DFT results

Calculations on Sc15VRu8Pt8 (F-43m) with r²SCAN yield a volume of 16.6 Å³/atom.